Calculated properties

1. bare TiN (100) substrate, surface Ti atom (bonded to 5 N, and to 2 C of the adsorbate; 0.4 Å above the adsorbate-free surface's top heavy atom) beside intact adsorbed 3-hexyne, coverage 0.86 per nm²: r2SCAN+rVV10 (remark: a bond of the surface opens) distance from Ti to its nearest bonded N neighbour 2.16 Å, Ti-N bond length (max) 2.56 Å, interatomic distance of the Ti-C bond (substrate to adsorbate) 2.05 Å